First-principles data

- RbGeH3 in P2_1/m: PBEsol transverse sound velocity vt of the polycrystalline aggregate 1.558 km/s, θD from elastic constants 198.4 K
- ZnBr3 in C2: PBEsol transverse sound velocity vt of the polycrystalline aggregate 1.014 km/s, θD from elastic constants 104.1 K